Relaxed structures from a DFT study of Li on Al's site next to a vacancy of N in AlN (P63mc)

They can include metastable forms, forms that only their symmetry keeps from distorting, and reference structures, such as a clean host or a free molecule. Many lattices were held, and may come from another functional. Learned potentials proposed many of the starting structures, and made any amorphous part.

A supercell with the defect (79 Al, 1 Li and 79 N atoms, charge -2, net moment 1 μB), relaxed in HSE06:
159
Lattice="-12.4285 0 0 6.2142 -5.3817 9.9579 -1.5536 13.4542 0" pbc="T T T"
Al -4.642 4.527 0.001
Al -12.448 7.189 0.005
Al -6.202 7.211 0.002
Al -1.662 9.722 0.025
Al -10.897 9.866 0.002
Li -4.736 9.912 0.035
Al -3.133 12.532 0.003
Al -3.029 7.312 0.052
N -10.875 -0.896 1.9
N -7.772 -0.899 1.9
N -4.665 -0.893 1.91
N -1.547 -0.889 1.916
N -9.323 1.791 1.89
N -6.217 1.793 1.894
N -3.106 1.796 1.901
N 0.004 1.795 1.897
N -10.874 4.485 1.89
N -7.771 4.48 1.895
N -4.662 4.481 1.9
N -1.548 4.479 1.899
N -9.323 7.177 1.895
N -6.216 7.164 1.91
N 0 7.174 1.908
N -10.877 9.865 1.906
N -7.772 9.865 1.91
N -3.112 7.133 1.97
N -1.533 9.884 1.954
N -4.648 9.856 2.056
Al -10.876 0.893 2.48
Al -7.768 0.894 2.479
Al -4.66 0.893 2.484
Al -1.553 0.894 2.487
Al -9.324 3.586 2.476
Al -6.213 3.586 2.477
Al -3.107 3.59 2.487
Al 0.002 3.586 2.483
Al -10.874 6.282 2.483
Al -7.766 6.283 2.478
Al -4.669 6.274 2.506
Al -1.553 6.271 2.507
Al -9.317 8.972 2.486
Al -6.19 8.975 2.481
Al -3.109 8.965 2.479
Al -0.002 8.973 2.503
Al -4.656 11.633 2.479
Al -10.88 11.658 2.489
Al -7.762 11.655 2.484
Al -1.557 11.663 2.5
N -9.323 -1.792 4.395
N -6.216 -1.793 4.393
N -3.106 -1.771 4.41
N 0.004 -1.782 4.41
N -7.765 0.897 4.377
N -4.66 0.903 4.389
N -1.551 0.907 4.391
N 1.556 0.899 4.377
N -9.325 3.588 4.368
N -6.212 3.583 4.373
N -3.107 3.589 4.388
N 0 3.585 4.376
N -7.776 6.277 4.374
N -4.673 6.271 4.411
N -1.544 6.269 4.402
N 1.555 6.28 4.376
N -9.327 8.97 4.391
N -6.236 8.953 4.412
N -3.084 8.955 4.42
N 0.01 8.967 4.404
Al -4.659 9.861 4.925
Al -7.767 -0.895 4.977
Al -4.659 -0.894 4.978
Al -1.555 -0.889 4.985
Al 1.555 -0.887 4.991
Al -9.32 1.798 4.965
Al -6.215 1.796 4.973
Al -3.104 1.797 4.982
Al 0.006 1.797 4.982
Al -7.767 4.485 4.953
Al -4.664 4.481 4.984
Al -1.548 4.48 4.988
Al 1.549 4.488 4.974
Al -9.323 7.172 4.98
Al -6.229 7.168 4.99
Al -3.105 7.169 4.979
Al 0.005 7.171 4.99
Al -7.771 9.861 4.981
Al -1.55 9.866 4.981
Al 1.555 9.865 4.988
N 3.116 1.797 6.848
N -7.75 4.486 6.829
N -6.22 -3.586 6.884
N -3.112 -3.591 6.864
N 0.006 -3.579 6.888
N 3.11 -3.586 6.889
N -7.767 -0.893 6.877
N -4.665 -0.892 6.883
N -1.551 -0.891 6.887
N 1.563 -0.88 6.894
N -6.213 1.793 6.871
N -3.103 1.795 6.884
N 0.011 1.79 6.87
N -4.66 4.477 6.88
N -1.557 4.484 6.873
N 1.539 4.493 6.85
N -9.316 7.172 6.869
N -6.229 7.162 6.895
N -3.112 7.168 6.886
N -0.005 7.177 6.876
Al -6.217 -1.793 7.468
Al -3.107 -1.799 7.454
Al 0.007 -1.783 7.471
Al 3.11 -1.79 7.475
Al -7.773 0.908 7.471
Al -4.662 0.903 7.473
Al -1.54 0.907 7.48
Al 1.573 0.93 7.489
Al -6.225 3.59 7.468
Al -3.101 3.593 7.482
Al 0.007 3.592 7.514
Al 3.104 3.612 7.474
Al -7.788 6.25 7.488
Al -4.667 6.272 7.471
Al -1.549 6.274 7.475
Al 1.554 6.271 7.518
Al -6.217 8.962 7.457
Al -3.11 8.97 7.451
Al 0.001 8.962 7.48
Al 3.107 8.955 7.481
N -0.098 3.534 9.341
N 1.549 6.395 9.345
N -4.669 -4.504 9.365
N -1.557 -4.479 9.362
N 1.539 -4.464 9.376
N 4.675 -4.476 9.377
N -6.212 -1.792 9.368
N -3.111 -1.802 9.361
N 0.011 -1.771 9.373
N 3.109 -1.79 9.373
N -4.665 0.903 9.372
N -1.554 0.882 9.376
N 4.666 0.889 9.36
N 1.605 0.956 9.389
N -6.222 3.587 9.358
N -3.134 3.596 9.377
N -7.798 6.209 9.389
N -4.671 6.279 9.372
N -1.563 6.284 9.374
Al -3.116 -3.599 9.945
Al -0.001 -3.575 9.95
Al -4.66 -0.891 9.948
Al -6.213 -3.59 9.954
Al 3.108 -3.594 9.954
Al -1.555 -0.896 9.951
Al 4.659 -0.889 9.957
Al -3.101 1.803 9.951
Al -1.535 4.472 9.954
Al -6.247 7.139 9.955
Al -3.11 7.173 9.952
Al 0.019 7.167 9.954
